Calculated properties

Pt2HfScSr(100) (I-4m2), 9.1 Å film
functional: rev-vdW-DF2
remark: doubtful: it includes the strain energy of another functional's geometry
surface energy: 1.45 J/m²